Calculated properties

diamond cubic Si [Fd-3m], Te on Si's site next to Te on Si's site, in its lowest form at each charge
functional: DD-r²SCAN
lowest diagonal component of the elastic dipole tensor in its principal axes, for charge state +1 and a Fermi level at the valence band edge (positive if it swells the crystal): 13.9 eV
intermediate principal double-force moment of the defect (elastic dipole, positive = expansive), charge +1, Fermi level at the top of the valence band: 13.9 eV
largest elastic dipole eigenvalue at charge +1, Fermi energy at the valence-band maximum (positive if the lattice expands): 18.4 eV

monoclinic hafnium oxide [P21/c], Ba on the Hf site adjacent to Cu at an interstitial site, lowest-energy configuration for each charge state
functional: DD-r²SCAN
remark: not checked against measurements
lowest diagonal component of the elastic dipole tensor in its principal axes, for charge state -3 and a Fermi level at the valence band edge (positive if it swells the crystal): 29.2 eV
intermediate principal double-force moment of the defect (elastic dipole, positive = expansive), charge -3, Fermi level at the top of the valence band: 38.5 eV
largest elastic dipole eigenvalue at charge -3, Fermi energy at the valence-band maximum (positive if the lattice expands): 59.2 eV

α-beryllium oxide, Cl on the O site adjacent to an O monovacancy, minimum-energy geometry along the jump path
functional: DFT (PBEsol)
remark: a rival form or path lies close; not checked against measurements
lowest diagonal component of the elastic dipole tensor in its principal axes, for charge state +1 and a Fermi level at the valence band edge (positive if it swells the crystal): 9.3 eV
intermediate principal double-force moment of the defect (elastic dipole, positive = expansive), charge +1, Fermi level at the top of the valence band: 10.0 eV
largest elastic dipole eigenvalue at charge +1, Fermi energy at the valence-band maximum (positive if the lattice expands): 15.5 eV

4H-SiC [P63mc], Al on Si's site next to Be on Si's site, in its lowest form at each charge
functional: DFT (r2SCAN)
remark: the pair may not be bound; not checked against measurements
lowest diagonal component of the elastic dipole tensor in its principal axes, for charge state -2 and a Fermi level at the valence band edge (positive if it swells the crystal): 0.7 eV
intermediate principal double-force moment of the defect (elastic dipole, positive = expansive), charge -2, Fermi level at the top of the valence band: 3.8 eV
largest elastic dipole eigenvalue at charge -2, Fermi energy at the valence-band maximum (positive if the lattice expands): 10.2 eV

wurtzite gallium nitride, Li on the Ga site adjacent to Li at an interstitial site, lowest-energy configuration for each charge state
functional: DD-r²SCAN
remark: not checked against measurements
lowest diagonal component of the elastic dipole tensor in its principal axes, for charge state -1 and a Fermi level at the valence band edge (positive if it swells the crystal): 3.8 eV
intermediate principal double-force moment of the defect (elastic dipole, positive = expansive), charge -1, Fermi level at the top of the valence band: 4.4 eV
largest elastic dipole eigenvalue at charge -1, Fermi energy at the valence-band maximum (positive if the lattice expands): 6.9 eV

zinc-blende gallium phosphide [F-43m], Cd on the Ga site adjacent to Cd on the Ga site, lowest-energy configuration for each charge state
functional: DD-r²SCAN
remark: not checked against measurements
lowest diagonal component of the elastic dipole tensor in its principal axes, for charge state -1 and a Fermi level at the valence band edge (positive if it swells the crystal): 4.4 eV
intermediate principal double-force moment of the defect (elastic dipole, positive = expansive), charge -1, Fermi level at the top of the valence band: 12.6 eV
largest elastic dipole eigenvalue at charge -1, Fermi energy at the valence-band maximum (positive if the lattice expands): 13.2 eV

A-type lanthanum oxide, Al on the La site adjacent to N on the O site, lowest-energy configuration for each charge state
functional: hybrid DFT (HSE06)
remark: the supercell may bias an open shell's anisotropy; not checked against measurements
lowest diagonal component of the elastic dipole tensor in its principal axes, for charge state +2 and a Fermi level at the valence band edge (positive if it swells the crystal): -9.1 eV
intermediate principal double-force moment of the defect (elastic dipole, positive = expansive), charge +2, Fermi level at the top of the valence band: -0.2 eV
largest elastic dipole eigenvalue at charge +2, Fermi energy at the valence-band maximum (positive if the lattice expands): 4.1 eV

corundum (alumina), Mg on the Al site adjacent to Zn on the Al site, lowest-energy configuration for each charge state
functional: hybrid DFT (HSE06)
remark: the supercell may bias an open shell's anisotropy; not checked against measurements
lowest diagonal component of the elastic dipole tensor in its principal axes, for charge state -1 and a Fermi level at the valence band edge (positive if it swells the crystal): 7.0 eV
intermediate principal double-force moment of the defect (elastic dipole, positive = expansive), charge -1, Fermi level at the top of the valence band: 17.6 eV
largest elastic dipole eigenvalue at charge -1, Fermi energy at the valence-band maximum (positive if the lattice expands): 20.1 eV

zinc-blende boron nitride, As at an interstitial site, minimum-energy geometry along the jump path
functional: DFT (PBEsol)
remark: a rival form or path lies close; not checked against measurements
lowest diagonal component of the elastic dipole tensor in its principal axes, for charge state -1 and a Fermi level at the valence band edge (positive if it swells the crystal): 44.2 eV
intermediate principal double-force moment of the defect (elastic dipole, positive = expansive), charge -1, Fermi level at the top of the valence band: 49.0 eV
largest elastic dipole eigenvalue at charge -1, Fermi energy at the valence-band maximum (positive if the lattice expands): 78.7 eV

rutile SnO2 [P42/mnm], Sb on Sn's site next to a vacancy of Sn, in its lowest form at each charge
functional: hybrid DFT (HSE06)
remark: the supercell may bias an open shell's anisotropy; not checked against measurements
lowest diagonal component of the elastic dipole tensor in its principal axes, for charge state -2 and a Fermi level at the valence band edge (positive if it swells the crystal): 1.9 eV
intermediate principal double-force moment of the defect (elastic dipole, positive = expansive), charge -2, Fermi level at the top of the valence band: 5.0 eV
largest elastic dipole eigenvalue at charge -2, Fermi energy at the valence-band maximum (positive if the lattice expands): 10.4 eV

CuAu-I ordered In0.5Ga0.5As, Se on the As site adjacent to an As monovacancy, ordered alloy, lowest-energy configuration along the migration path
functional: hybrid DFT (HSE06)
remark: the pair may not be bound; a rival form or path lies close; not checked against measurements
lowest diagonal component of the elastic dipole tensor in its principal axes, for charge state +2 and a Fermi level at the valence band edge (positive if it swells the crystal): -6.8 eV
intermediate principal double-force moment of the defect (elastic dipole, positive = expansive), charge +2, Fermi level at the top of the valence band: -2.6 eV
largest elastic dipole eigenvalue at charge +2, Fermi energy at the valence-band maximum (positive if the lattice expands): 6.3 eV

θ-TaN [P-6m2], As on N's site next to a vacancy of N, in the lowest form on its migration path
functional: DFT (PBEsol)
remark: a rival form or path lies close; a doubtful electronic state; not checked against measurements
minimum principal component of the elastic dipole tensor (positive = expansive): 29.4 eV
median of the three elastic dipole tensor eigenvalues (positive when the crystal tends to expand): 29.4 eV
highest principal component of the elastic dipole tensor, P_max (positive for expansion of the host): 31.3 eV

rutile germanium dioxide [P42/mnm], Ga on the Ge site adjacent to Si on the Ge site, lowest-energy configuration for each charge state
functional: DFT (r2SCAN)
remark: not checked against measurements
lowest diagonal component of the elastic dipole tensor in its principal axes, for charge state -1 and a Fermi level at the valence band edge (positive if it swells the crystal): -4.6 eV
intermediate principal double-force moment of the defect (elastic dipole, positive = expansive), charge -1, Fermi level at the top of the valence band: -4.0 eV
largest elastic dipole eigenvalue at charge -1, Fermi energy at the valence-band maximum (positive if the lattice expands): -0.2 eV

MgO [Fm-3m], Ga on Mg's site next to interstitial H, in its lowest form at each charge
functional: DD-r²SCAN
remark: the pair may not be bound; not checked against measurements
lowest diagonal component of the elastic dipole tensor in its principal axes, for charge state +2 and a Fermi level at the valence band edge (positive if it swells the crystal): 1.8 eV
intermediate principal double-force moment of the defect (elastic dipole, positive = expansive), charge +2, Fermi level at the top of the valence band: 7.8 eV
largest elastic dipole eigenvalue at charge +2, Fermi energy at the valence-band maximum (positive if the lattice expands): 7.8 eV

β-gallium oxide [C2/m], Ge on the Ga site adjacent to Mg on the Ga site, lowest-energy configuration for each charge state
functional: HSEsol
remark: not checked against measurements
lowest principal elastic dipole moment at charge 0 (positive sign: defect expands the lattice): 0.9 eV
second-largest principal component of the elastic dipole tensor for charge state 0 (positive if the defect expands the lattice): 1.9 eV
largest principal value of the elastic dipole tensor in charge state 0 (positive for lattice expansion): 3.0 eV

zinc-blende AlAs [F-43m], Si on Al's site next to a vacancy of Al, in its lowest form at each charge
functional: DFT (r2SCAN)
remark: not checked against measurements
lowest diagonal component of the elastic dipole tensor in its principal axes, for charge state -2 and a Fermi level at the valence band edge (positive if it swells the crystal): -7.6 eV
intermediate principal double-force moment of the defect (elastic dipole, positive = expansive), charge -2, Fermi level at the top of the valence band: -7.0 eV
largest elastic dipole eigenvalue at charge -2, Fermi energy at the valence-band maximum (positive if the lattice expands): -6.2 eV

sinoite (disilicon dinitride oxide), Al on the Si site adjacent to H at an interstitial site, lowest-energy configuration for each charge state
functional: DFT (r2SCAN)
remark: not checked against measurements
lowest principal elastic dipole moment at charge 0 (positive sign: defect expands the lattice): 1.1 eV
second-largest principal component of the elastic dipole tensor for charge state 0 (positive if the defect expands the lattice): 4.2 eV
largest principal value of the elastic dipole tensor in charge state 0 (positive for lattice expansion): 5.9 eV

ZB gallium arsenide, Mo at an interstitial site, lowest-energy configuration for each charge state
functional: DFT (r2SCAN)
lowest diagonal component of the elastic dipole tensor in its principal axes, for charge state +2 and a Fermi level at the valence band edge (positive if it swells the crystal): 5.4 eV
intermediate principal double-force moment of the defect (elastic dipole, positive = expansive), charge +2, Fermi level at the top of the valence band: 6.6 eV
largest elastic dipole eigenvalue at charge +2, Fermi energy at the valence-band maximum (positive if the lattice expands): 6.6 eV

cubic scandium oxide [Ia-3], Al on the Sc site adjacent to Zr on the Sc site, lowest-energy configuration for each charge state
functional: DD-r²SCAN
remark: not checked against measurements
lowest diagonal component of the elastic dipole tensor in its principal axes, for charge state -1 and a Fermi level at the valence band edge (positive if it swells the crystal): -5.4 eV
intermediate principal double-force moment of the defect (elastic dipole, positive = expansive), charge -1, Fermi level at the top of the valence band: -3.0 eV
largest elastic dipole eigenvalue at charge -1, Fermi energy at the valence-band maximum (positive if the lattice expands): -0.9 eV

cubic indium phosphide [F-43m], In antisite on the P site, lowest-energy configuration for each charge state
functional: DD-r²SCAN
remark: the spin is unsure
lowest principal elastic dipole moment at charge 0 (positive sign: defect expands the lattice): 5.8 eV
second-largest principal component of the elastic dipole tensor for charge state 0 (positive if the defect expands the lattice): 7.1 eV
largest principal value of the elastic dipole tensor in charge state 0 (positive for lattice expansion): 11.8 eV

2H-aluminum nitride, Sc on the Al site adjacent to Zr on the Al site, lowest-energy configuration for each charge state
functional: hybrid DFT (HSE06)
remark: not checked against measurements
lowest principal elastic dipole moment at charge 0 (positive sign: defect expands the lattice): 19.5 eV
second-largest principal component of the elastic dipole tensor for charge state 0 (positive if the defect expands the lattice): 22.5 eV
largest principal value of the elastic dipole tensor in charge state 0 (positive for lattice expansion): 26.4 eV

HfSiO4 [I41/amd], B on Si's site next to La on Hf's site, in its lowest form at each charge
functional: DD-r²SCAN
remark: not checked against measurements
lowest principal elastic dipole moment at charge 0 (positive sign: defect expands the lattice): 15.2 eV
second-largest principal component of the elastic dipole tensor for charge state 0 (positive if the defect expands the lattice): 17.5 eV
largest principal value of the elastic dipole tensor in charge state 0 (positive for lattice expansion): 25.8 eV

Ag [Fm-3m], Mo on Ag's site next to a vacancy of Ag, in the lowest form on its migration path
functional: RPBE
remark: a rival form or path lies close; the same calculation in PBEsol missed its lab check
minimum principal component of the elastic dipole tensor (positive = expansive): -2.1 eV
median of the three elastic dipole tensor eigenvalues (positive when the crystal tends to expand): -1.8 eV
highest principal component of the elastic dipole tensor, P_max (positive for expansion of the host): -1.8 eV

CsCl-type ruthenium aluminide, S on the Ru site
functional: RPBE
remark: not checked against measurements
minimum principal component of the elastic dipole tensor (positive = expansive): 5.0 eV
median of the three elastic dipole tensor eigenvalues (positive when the crystal tends to expand): 5.0 eV
highest principal component of the elastic dipole tensor, P_max (positive for expansion of the host): 9.2 eV